Simulation summary

According to optB86b-vdW on r2SCAN geometries, Zr migration by the vacancy mechanism in Ti2CN in I41/amd (an ordered alloy, on Ti's site, paired with a vacancy of Ti) (remark: the same calculation in r2SCAN missed its lab check; diffusion in real samples may be far faster) has an Ea for diffusion, equilibrium cv, vs. bulk Ti of 10.33 eV.
At the HSE level, In incorporated on the Hf sublattice next to In incorporated on the Hf sublattice in m-hafnium oxide (charge -1, spin 1/2, about C1 symmetry, nucleus: Hf with 7 O at 2.04 to 2.27 Å, 4.78 Å from the atom with the most spin) (remark: this charge is never the stable one; the isotropic part lacks core polarization) shows a ¹⁷⁷Hf isotropic hyperfine parameter a_iso of 1.50 MHz and a dipolar ¹⁷⁷Hf hyperfine coupling constant T (A∥ = a_iso + 2T) of 0.62 MHz.
At the r²SCAN level, a Zn atom (bonded to 4 O at 1.90 to 2.21 Å) in amorphous oxide of Ga and Zn in the atomic ratio 1:2 (defect-free, melt-quenched sample 3) (remark: such values missed their lab check; a learned potential made the glass; the sign means little, as η is near 1) shows a ⁶⁷Zn NQCC (C_Q) of -25.5 MHz and an electric field gradient asymmetry parameter of 0.97.
At the r2SCAN+rVV10 with HSE06 band edges + a hydrogenic model with r2SCAN's band mass level, C on As's site in Al2SbAs in P-4m2 (an ordered alloy) (remark: spin-orbit coupling matters here, and is left out; this method missed its lab check) shows a (-/0) CTL above the VBM of 0.05 eV and a (-/0) CTL below the CBM of 1.28 eV.
At the transition-state theory with Eckart tunneling on r2SCAN-D4//ωB97X-D3(BJ) level, the gas-phase abstraction reaction between Cu(Me-amd) and OH producing Cu(CH3NC(CH2)NCH3) plus H2O (Me-amd: N,N'-dimethylacetamidinate) (remark: not checked against measurements; in ωB97M-V at 300 °C it's limited by collisions, so only an upper bound; overstated, as the saddle lies below the reactants; the pair may be trapped as a complex) shows a log10(k∞/cm³ molecule⁻¹ s⁻¹) at 100 °C of -9.2, a log10(k∞/cm³ molecule⁻¹ s⁻¹) at 200 °C of -9.2, a log10(k∞/cm³ molecule⁻¹ s⁻¹) at 300 °C of -9.2 and a log10(k∞/cm³ molecule⁻¹ s⁻¹) at 400 °C of -9.1.
At the harmonic transition-state theory on r2SCAN+rVV10//rev-vdW-DF2 level, the reaction Ir(C2H4)2(Cp)* → Ir(cyclo[CCHCHCHCH])(C2H4)2* + H* on Ir(111) precovered with 5.6 CO per nm² (periodic surface cell of 1.61 square nanometres) (remark: the same calculation in rev-vdW-DF2 missed its lab check on clean surfaces' barriers; any barrier to entering the layer is left out; may be too fast, as any rise to the separated fragments isn't counted) shows a base-10 logarithm of the reaction probability per incident gas molecule at 300 °C, if not blocked by the layer of 0.0.
According to DD-r2SCAN, Mg on Al's site next to Y on Al's site in alpha-Al2O3 in R-3c (in its lowest form at each charge) (remark: not checked against measurements) has a relaxation volume at charge +1, Fermi level at the top of the valence band of 19.2 Å³ and a relaxation volume for q = +1, EF at the CBM of 27.2 Å³.
According to r2SCAN on HSE06 geometries, As incorporated on the N sublattice next to Cd incorporated on the Ga sublattice in gallium nitride (charge 0, spin 1/2, about Cs symmetry, nucleus: Ga with 3 N at 1.92 to 1.94 Å and 1 As at 2.27 Å, 2.27 Å from the atom with the most spin, mean of 2 alike) has a ⁶⁹Ga quadrupole coupling constant of 12.3 MHz and a net unpaired spin inside the atomic Voronoi polyhedron of 0.008 electrons.
At the optB88-vdW on rev-vdW-DF2 geometries level, an ordered monolayer of the thiol C6H5F9S (R-SH → RS* + ½ H2, R = 1H,1H,2H,2H-perfluorohexyl) on bare Pt(111) (remark: this kind of calculation missed its lab check) shows a surface coverage that minimizes the energy per molecule (out of 2.5, 3 and 3.75) of 2.50 molecules/nm².
According to rev-vdW-DF2, an ordered monolayer of the alkene C10H20 (Ge-H* + R-CH=CH2 → Ge-CH2CH2R*, R = octyl) on H/Ge(111) (1 ML, on-top sites) (2-molecule cell, 4.81 molecules/nm²) (remark: this kind of calculation missed its lab check; such changes were mostly too negative) has a work function shift relative to the uncoated surface, from the vacuum potential step in the absence of band bending of -0.88 eV.
According to HSE06-D3(BJ)//r2SCAN+rVV10 with a ωB97M-V cluster correction, the reaction O-WF5* + AcOH → O-WF4(OAc)* + HF (co-reactant's ligand exchange; following O-H* + WF6 → O-WF5* + HF; the grafted W is bonded to one O of the surface) on OH-terminated α-cristobalite SiO2(101) with 4.9 OH nm⁻² as single silanols (computational cell spanning 1.63 nm^2) (remark: r2SCAN+rVV10 missed its lab check on barriers; a lower path may exist) has an activation energy from the adsorbed state of 1.19 eV, an energy of the transition state with respect to the infinitely separated reactants of 0.24 eV, a reverse activation energy relative to the adsorbed products of 0.51 eV and an overall activation energy (maximum energy increase from any state to any later state, including desorption) of 1.19 eV.
At the harmonic transition-state theory on rev-vdW-DF2 level, the reaction C2H6* → 2 CH3* on Al-terminated D023-ZrAl3(110) (remark: this method missed its lab check on barriers) shows a log10 kf(200 °C) in s⁻¹ of -14.9, a log10 kf(300 °C) in s⁻¹ of -10.2, a log10 kf(400 °C) in s⁻¹ of -7.0, a base-10 logarithm of the per-site reverse rate constant in s⁻¹ at 300 °C and unit coverages of -10.5 and a log10 of the probability of reaction per surface impingement from the gas at 300 °C of -22.2.
According to r²SCAN, oxygen interstitial (O_i) in a-In-Ga-Zn-O with In:Ga:Zn = 1:3:2 (at a site where it rests at charge 0 as a peroxide ion, with O bonded to Ga at 1.94 Å, Ga at 2.12 Å, and O bonded to Zn at 2.02 Å, Ga at 2.16 Å, Zn at 2.19 Å, Fermi level at the conduction band minimum, against ½O2) (remark: a learned potential made the glass; not checked against measurements, and a related check on crystals missed; one site in one model) has a formation energy in charge state 0 of 0.74 eV and a formation energy in charge state -2 of -2.34 eV.
According to rev-vdW-DF2, an antiparallel bilayer of Sb2Te3 in AbCaB CbAcB stacking (stacking written from the bottom layer up, anion sites capitalized) (remark: not checked against measurements; sensitive to the choice of valence shells) has a vdW gap d_vdW (atomic plane to atomic plane) of 2.900 Å.
At the RPBE//r2SCAN+rVV10 level, the etch step *GaBr2 + HBr(g) → *GaBr2-Br + H (on 1 As), where Br is shared with In (HBr splitting its H-Br bond; once the site has reacted with 2 HBr) on In0.5Ga0.5As(110) (clean surface) (lateral cell size: 1.46 nm²) (remark: not checked against measurements; the alloy is an ordered stand-in; the molecule first splits at other atoms) shows an ETS − E_intermediate of 0.91 eV, an ETS (relative to separated reactants) of 0.31 eV and a reverse activation barrier measured from an intermediate state of 1.15 eV.
According to r2SCAN molecular dynamics, the Si knock-on in disilicon dinitride oxide (sinoite structure, axes c < b < a, bonded to 3 N and 1 O, 200-atom cell at 0 K, recoil about 3° off [-100] and 15° from pointing at a bonded neighbour, passing 0.2 Å from the Si atom 3.1 Å ahead, single trajectory at 27.1 eV) has a number of N lattice sites left unoccupied of 0.00, a number of O lattice sites left unoccupied of 1, a number of Si lattice sites left unoccupied of 0.00, a total number of atoms left in interstitial, off-lattice or antisite positions of 1, a number of same-species replacements of 0.00 and a final PKA distance d_final from its starting site of 0.5 Å.